Calculated properties

Interstitial copper ($\mathrm{Cu_{i}}$) in wurtzite ZnO [No. 186] was studied in r2SCAN (remark: the spin is unsure; a lower state may be missing), where its unpaired electrons (charge +2) equals 1, its unpaired electrons (charge +1) equals 0.0 and its local moment on the Cu atom (charge +2, in its PAW sphere) equals 0.49 μB. Within r2SCAN, Re on Mg's site in MgO [Fm-3m] (remark: the spin is unsure) is found to have a unpaired electrons (charge +4) of 1, a unpaired electrons (charge +3) of 2, a unpaired electrons (charge +2) of 3, a unpaired electrons (charge +1) of 2, a unpaired electrons (charge 0) of 1 and a unpaired electrons (charge -1) of 0.0. Within r2SCAN+rVV10, niobium replacing hafnium (NbHf) in CdI2-type HfS$_2$ (remark: the spin is unsure) is found to have a unpaired electrons (charge +1) of 0.0, a unpaired electrons (charge 0) of 1, a unpaired electrons (charge -1) of 2, a local moment on the Nb atom (charge 0, in its PAW sphere) of 0.61 μB and a local moment on the Nb atom (charge -1, in its PAW sphere) of 1.06 μB. Iron replacing aluminum (FeAl) in alpha-AlF$_3$ [No. 167] was studied in r2SCAN, where its unpaired electrons (charge +2) equals 3, its unpaired electrons (charge +1) equals 4, its unpaired electrons (charge 0) equals 5, its unpaired electrons (charge -1) equals 4, its local moment on the Fe atom (charge +2, in its PAW sphere) equals 2.50 μB and its local moment on the Fe atom (charge +1, in its PAW sphere) equals 3.45 μB. Re on C's site in C [Fd-3m] was studied in r2SCAN (remark: the spin is unsure), where its unpaired electrons (charge +1) equals 2, its unpaired electrons (charge 0) equals 1, its unpaired electrons (charge -1) equals 0.0, its local moment on the Re atom (charge +1, in its PAW sphere) equals 1.70 μB and its local moment on the Re atom (charge 0, in its PAW sphere) equals 0.86 μB. Within r2SCAN, Al on Ge's site in α-quartz GeO2 [P3121] (remark: the spin is unsure) is found to have a unpaired electrons (charge +3) of 2, a unpaired electrons (charge 0) of 1 and a unpaired electrons (charge -1) of 0.0. Within r2SCAN+rVV10, calcium replacing tungsten (CaW) in tungstenite (WS$_2$) [No. 194] (remark: the spin is unsure) is found to have a unpaired electrons (charge 0) of 2, a unpaired electrons (charge -1) of 1, a local moment on the Ca atom (charge 0, in its PAW sphere) of 0.05 μB and a local moment on the Ca atom (charge -1, in its PAW sphere) of 0.03 μB. Within r2SCAN, zinc replacing aluminum (ZnAl) in zinc blende AlP [No. 216] is found to have a unpaired electrons (charge 0) of 1 and a unpaired electrons (charge -1) of 0.0. Cadmium replacing copper (CdCu) in cubic Cu$_2$O [No. 224] was studied in r2SCAN, where its unpaired electrons (charge +1) equals 0.0, its unpaired electrons (charge 0) equals 1, its unpaired electrons (charge -1) equals 0.0 and its local moment on the Cd atom (charge 0, in its PAW sphere) equals 0.12 μB. Tantalum replacing tin (TaSn) in α-SnO was studied in r2SCAN+rVV10 (remark: the spin is unsure), where its unpaired electrons (charge +2) equals 1, its unpaired electrons (charge +1) equals 0.0 and its local moment on the Ta atom (charge +2, in its PAW sphere) equals 0.46 μB. Interstitial tantalum ($\mathrm{Ta_{i}}$) in fluorite CeO$_2$ was studied in r2SCAN (remark: the spin is unsure; a lower state may be missing), where its unpaired electrons (charge +5) equals 0.0 and its unpaired electrons (charge +3) equals 2. Within r2SCAN, interstitial molybdenum ($\mathrm{Mo_{i}}$) in c-BN (remark: the spin is unsure; a lower state may be missing) is found to have a unpaired electrons (charge +3) of 1, a unpaired electrons (charge +2) of 0.0, a unpaired electrons (charge +1) of 1, a unpaired electrons (charge 0) of 0.0, a unpaired electrons (charge -2) of 0.0 and a local moment on the Mo atom (charge +3, in its PAW sphere) of 0.86 μB. Aluminum replacing silicon (AlSi) in α-Si$_3$N$_4$ (Wyckoff position 6c, coordinated by 4 N at an average distance of 1.73 Å) was studied in r2SCAN, where its unpaired electrons (charge 0) equals 1 and its unpaired electrons (charge -1) equals 0.0. Phosphorus replacing fluorine (PF) in rutile MgF$_2$ [No. 136] was studied in r2SCAN (remark: the spin is unsure), where its unpaired electrons (charge +4) equals 0.0, its unpaired electrons (charge +3) equals 1, its unpaired electrons (charge +2) equals 0.0, its unpaired electrons (charge +1) equals 1, its unpaired electrons (charge 0) equals 2 and its unpaired electrons (charge -1) equals 1. Hydrogen replacing oxygen (HO) in triclinic ordered Hf$_{0.5}$Zr$_{0.5}$O$_2$ [No. 2] (ordered alloy, Wyckoff 2i, site environment 1 Hf + 2 Zr + 1 O, d$_{avg}$ = 2.20 Å) was studied in r2SCAN, where its unpaired electrons (charge +1) equals 0.0, its unpaired electrons (charge 0) equals 1 and its unpaired electrons (charge -1) equals 0.0. Within r2SCAN, interstitial chlorine ($\mathrm{Cl_{i}}$) in rhombohedral TiBaO$_3$ (remark: a lower state may be missing; the spin is unsure) is found to have a unpaired electrons (charge +4) of 1 and a unpaired electrons (charge +3) of 0.0.